| compound | case | method | remark | C_Q(⁷¹Ga) [MHz] |
|---|---|---|---|---|
| am-InGaZnO4 | Ga atom (bonded to 4 O at 1.83 to 1.90 Å), pristine, quenched model 2 | LAK on r2SCAN geometries | such values missed their lab check; a learned potential made the glass | -16.6 |